Simulation summary

With r2SCAN, we obtain for GdCoSi2 (Cmcm) a minimum Co–Si interatomic distance of 2.22 Å and a minimum Gd–Si interatomic distance of 3.03 Å.

With r2SCAN, we obtain for BaMg2RhIn (P4/mmm) a minimum Mg–Rh interatomic distance of 2.55 Å, a minimum Rh–In interatomic distance of 2.59 Å and a minimum Ba–In interatomic distance of 3.61 Å.

Calculations on Ho3Rh3Ga8 (Immm) with r2SCAN yield a shortest Ga–Ga bond length of 2.52 Å, a minimum Rh–Ga interatomic distance of 2.53 Å, a minimum Ho–Rh interatomic distance of 2.94 Å and a minimum Ho–Ga interatomic distance of 3.01 Å.

With r2SCAN, we obtain for RbLu(SeO4)2 (C2/m) a minimum Se–O interatomic distance of 1.61 Å, a minimum Lu–O interatomic distance of 2.17 Å and a minimum Rb–O interatomic distance of 3.02 Å.

With r²SCAN+U, we obtain for Sr2NiZrO6 (Fm-3m) a minimum Ni–O interatomic distance of 1.87 Å, a minimum Zr–O interatomic distance of 2.06 Å and a minimum Sr–O interatomic distance of 2.77 Å.

With r2SCAN, we obtain for CaMg14Cu (Amm2) a minimum Mg–Cu interatomic distance of 2.84 Å, a shortest Mg–Mg bond length of 2.99 Å and a minimum Ca–Cu interatomic distance of 3.15 Å.

Calculations on BaMoAsO6 (P312) with r²SCAN+U yield a minimum As–O interatomic distance of 1.84 Å, a minimum Mo–O interatomic distance of 1.97 Å and a minimum Ba–O interatomic distance of 2.72 Å.

Calculations on Tl2UCl6 (P2_1/c) with r²SCAN+U yield a minimum U–Cl interatomic distance of 2.63 Å and a minimum Tl–Cl interatomic distance of 3.22 Å.

With r2SCAN, we obtain for K2CdZn2O4 (C2/m) a minimum Zn–O interatomic distance of 1.94 Å, a minimum Cd–O interatomic distance of 2.27 Å and a minimum K–O interatomic distance of 2.85 Å.

Calculations on Ca4Pd3Bi8 (P-4m2) with r²SCAN+rVV10 yield a minimum Pd–Bi interatomic distance of 2.71 Å, a minimum Ca–Pd interatomic distance of 3.14 Å and a shortest Bi–Bi bond length of 3.27 Å.

With r2SCAN, we obtain for Pd9AuZn2 (P4/mmm) a minimum Pd–Zn interatomic distance of 2.71 Å, a shortest Pd–Pd bond length of 2.72 Å and a minimum Pd–Au interatomic distance of 2.78 Å.

Calculations on BaMgMoF7 (P2_1/c) with r²SCAN+U yield a minimum Mg–F interatomic distance of 1.91 Å, a minimum Mo–F interatomic distance of 2.03 Å and a minimum Ba–F interatomic distance of 2.61 Å.

Calculations on Ba2MgPt2In3 (Cm) with r2SCAN yield a minimum Mg–Pt interatomic distance of 2.75 Å, a minimum Pt–In interatomic distance of 2.79 Å and a minimum Ba–Pt interatomic distance of 3.16 Å.

Calculations on Fe2Ir3 (R-3m) with r2SCAN yield a minimum Fe–Ir interatomic distance of 2.61 Å.

With r2SCAN, we obtain for Cu9Zn2Ge (P4/mmm) a shortest Cu–Cu bond length of 2.55 Å, a minimum Cu–Zn interatomic distance of 2.55 Å and a minimum Cu–Ge interatomic distance of 2.57 Å.

With r2SCAN, we obtain for Fe2PdP (Cmcm) a minimum Fe–P interatomic distance of 2.32 Å and a minimum Pd–P interatomic distance of 2.45 Å.

With r²SCAN+rVV10, we obtain for K2UPuS6 (P2_1/c) a minimum U–S interatomic distance of 2.53 Å, a minimum Pu–S interatomic distance of 2.65 Å and a minimum K–S interatomic distance of 3.21 Å.

Calculations on Mg2Ni(SeO3)2Cl2 (C2/m) with r²SCAN+U yield a minimum Se–O interatomic distance of 1.69 Å, a minimum Ni–O interatomic distance of 2.02 Å, a minimum Mg–O interatomic distance of 2.05 Å and a minimum Mg–Cl interatomic distance of 2.47 Å.

With r²SCAN+rVV10, we obtain for C12H24Br2N6S3Zn (R3) a minimum N–H interatomic distance of 1.01 Å, a minimum H–C interatomic distance of 1.08 Å, a minimum N–C interatomic distance of 1.33 Å, a minimum C–S interatomic distance of 1.73 Å, a minimum Zn–S interatomic distance of 2.32 Å and a minimum H–Br interatomic distance of 2.36 Å.

Calculations on Na2CeScCl8 (P2/m) with r²SCAN+U yield a minimum Sc–Cl interatomic distance of 2.45 Å, a minimum Ce–Cl interatomic distance of 2.70 Å and a minimum Na–Cl interatomic distance of 2.75 Å.

Calculations on HfCoZn2 (Pmmn) with r2SCAN yield a shortest Zn–Zn bond length of 2.55 Å, a minimum Co–Zn interatomic distance of 2.57 Å and a minimum Hf–Co interatomic distance of 2.62 Å.

With r2SCAN, we obtain for La2Cu2Ge (C2/m) a shortest Cu–Cu bond length of 2.49 Å, a minimum Cu–Ge interatomic distance of 2.49 Å, a minimum La–Cu interatomic distance of 3.08 Å and a minimum La–Ge interatomic distance of 3.13 Å.

With r²SCAN+U, we obtain for CeAgP4O12 (P2_1/c) a minimum P–O interatomic distance of 1.48 Å, a minimum Ce–O interatomic distance of 2.44 Å and a minimum Ag–O interatomic distance of 2.47 Å.

Calculations on Ti2Ni2SnSb (R3m) with r2SCAN yield a minimum Ni–Sb interatomic distance of 2.54 Å, a minimum Ti–Ni interatomic distance of 2.54 Å and a minimum Ni–Sn interatomic distance of 2.56 Å.

With r2SCAN, we obtain for Na2UW2O10 (P-1) a minimum W–O interatomic distance of 1.74 Å, a minimum U–O interatomic distance of 1.84 Å and a minimum Na–O interatomic distance of 2.34 Å.

Calculations on CsCuHfSe2S (Cmcm) with r²SCAN+rVV10 yield a minimum Cu–S interatomic distance of 2.32 Å, a minimum Cu–Se interatomic distance of 2.40 Å, a minimum Hf–S interatomic distance of 2.60 Å and a minimum Cs–Se interatomic distance of 3.51 Å.

Calculations on SrTbCuSe3 (Cmcm) with r2SCAN yield a minimum Cu–Se interatomic distance of 2.44 Å, a minimum Tb–Se interatomic distance of 2.86 Å and a minimum Sr–Se interatomic distance of 3.11 Å.

Calculations on Sc3PTe2 (C2/m) with r2SCAN yield a minimum Sc–P interatomic distance of 2.63 Å and a minimum Sc–Te interatomic distance of 2.86 Å.

Calculations on C12H22Cl2MgN10O6 (P-1) with r²SCAN+rVV10 yield a minimum O–H interatomic distance of 0.97 Å, a minimum N–H interatomic distance of 1.04 Å, a minimum C–H interatomic distance of 1.08 Å, a shortest N–N bond length of 1.31 Å, a minimum C–N interatomic distance of 1.33 Å and a shortest C–C bond length of 1.38 Å.

With r2SCAN, we obtain for TcPO5 (C2/c) a minimum P–O interatomic distance of 1.50 Å and a minimum Tc–O interatomic distance of 1.81 Å.

Calculations on BaAu2Bi2 (I4/mmm) with r²SCAN+rVV10 yield a shortest Au–Au bond length of 2.65 Å, a minimum Au–Bi interatomic distance of 3.01 Å and a minimum Ba–Au interatomic distance of 3.59 Å.

Calculations on Ca3Pd2Ge2 (Pbcm) with r2SCAN yield a minimum Pd–Ge interatomic distance of 2.56 Å, a minimum Ca–Pd interatomic distance of 2.99 Å and a minimum Ca–Ge interatomic distance of 3.02 Å.